DFT results

| Crystal | Symmetry | Case | Functional | Em(V_K) along the lowest-barrier path (MLIP) [eV] |
|---|---|---|---|---|
| K2MnO2 | Ibam | ion: K, by: vacancy, directions: 1 | a learned potential (on structures that it relaxed and DFT didn't) | 0.02 |